Q: What does r2SCAN+rVV10 give for orthorhombic HfCsOF3 in Pmmm?
A: The calculated band gap is 4.86 eV.

Task: estimate the hybrid DFT (HSE06) result for monoclinic MoNaO3F in C2/m.
Answer: calculated band gap 4.88 eV

Q: What does r2SCAN+D4 give for BiBr3 in R-3?
A: The calculated band gap is 3.15 eV.

Q: What does DD-RSH-CAM give for tetragonal Li2BeH4 (lithium tetrahydridoberyllate) in I-4?
A: The calculated band gap is 7.44 eV.

Q: What does DFT (r2SCAN) give for orthorhombic TaZr2YO8 in Fmm2?
A: The calculated band gap is 4.50 eV.

Q: What does hybrid DFT (HSE06) give for hexagonal LaB2N3 in P-62m?
A: The calculated band gap is 2.43 eV.

Task: estimate the GW (G0W0@HSE06) result for tetragonal SnCaCs2H6 in P4mm (start: HSE06).
Answer: calculated band gap 1.36 eV

Q: What does hybrid DFT (HSE06) give for tetragonal TiHf8Si7O32 in I-42m?
A: The calculated band gap is 6.12 eV.